{"compound": "V_O near the interface of HfO2/SiO2 on Si0.75Ge0.25(001) pseudomorphically strained to Si", "system": "0.7 Å into the amorphous SiO2 from interface 1, the upper (001) face of Si0.75Ge0.25 against SiO2, total charge 0, reaction: Si-Si + HF → Si-F + H-Si", "method": "r²SCAN+rVV10", "remark": "one path at one site in one model; not checked against measurements", "activation energy of the forward reaction [eV]": 1.09}
{"compound": "regular N atom near the interface of nitrided SiO2 on the polar faces of 4H-SiC", "system": "1.2 Å into the amorphous SiO2 from interface 1, the Si face, (0001), of 4H-SiC against nitrided SiO2, total charge +1, reaction: H in a bond of the channel → H on the interface's N", "method": "HSE06", "remark": "one path at one site in one model; not checked against measurements", "activation energy of the forward reaction [eV]": 0.40, "E_TS − E_FS [eV]": 2.24, "energy of reaction (final minus initial state) [eV]": -1.85}
{"compound": "As dangling bond (backed by three Ga) near the interface of HfO2 on GaAs(110)", "system": "1.2 Å into the GaAs from interface 2, the lower (110) face of GaAs against HfO2, total charge 0, reaction: As• + H2O → As-OH + H", "method": "r²SCAN+rVV10", "remark": "one path at one site in one model; the released atom ends up bonded, not free; an end point may not be fully relaxed; more than one step, with one saddle converged; the path dips below its start; not checked against measurements", "activation energy of the forward reaction [eV]": 2.02}
{"compound": "missing O atom near the interface of noncrystalline SiO2 with the β-Ga2O3(-201) surface", "system": "5.1 Å into the amorphous SiO2 from interface 1, total charge 0, reaction: Si-Si + a free H atom → Si• + H-Si, or a bridge of H", "method": "HSE06", "remark": "one path at one site in one model; not checked against measurements", "activation energy of the forward reaction [eV]": 0.03, "E_TS − E_FS [eV]": 1.31, "energy of reaction (final minus initial state) [eV]": -1.27}
{"compound": "an As dangling bond (backed by one As, one Ga and one In) near the interface of Al2O3 on As-terminated In0.5Ga0.5As(001)", "system": "1.4 Å into the In0.5Ga0.5As from interface 2, the lower As-terminated (001) face of In0.5Ga0.5As against Al2O3, total charge 0, reaction: among the atoms of As-H + HF, a step that breaks As-H, As-H and Al-F and forms As-F and H-H", "method": "r²SCAN+rVV10", "remark": "one path at one site in one model; a more direct path may be much lower; more than one step, with one saddle converged; not checked against measurements", "activation energy of the forward reaction [eV]": 2.14}
{"compound": "near-interface Ge dangling bond with two Si and one Ge back-bonds at SiO2 on strain-relaxed Si0.5Ge0.5(001)", "system": "0.5 Å into the Si0.5Ge0.5 from interface 2, total charge 0, reaction: Ge-H + HF → Ge-F + H2", "method": "HSE06", "remark": "one path at one site in one model; not checked against measurements", "activation energy of the forward reaction [eV]": 1.55}
{"compound": "an O vacancy near the interface of HfSiO4 on Si(001)", "system": "2.7 Å into the amorphous HfSiO4 from interface 1, the upper (001) face of Si against HfSiO4, total charge 0, reaction: the O vacancy + H2 → 2 H on its cations", "method": "r²SCAN", "remark": "one path at one site in one model; not checked against measurements", "activation energy of the forward reaction [eV]": 0.63}
{"compound": "a Si dangling bond (backed by three Si) near the interface of SiO2 on Si(001)", "system": "0.7 Å into the Si from interface 2, total charge 0, reaction: Si-F + H2O → Si-OH + HF", "method": "r²SCAN+rVV10", "remark": "one path at one site in one model; not checked against measurements", "activation energy of the forward reaction [eV]": 1.13, "E_TS − E_FS [eV]": 0.88, "energy of reaction (final minus initial state) [eV]": 0.25}